{"formula": "ThLuSb", "sg": "I4/mmm, No. 139", "xc": "r2SCAN+rVV10", "remark": "the magnetic order is undecided", "energy change from FM to the most stable non-FM ordering [meV per magnetic atom]": -1}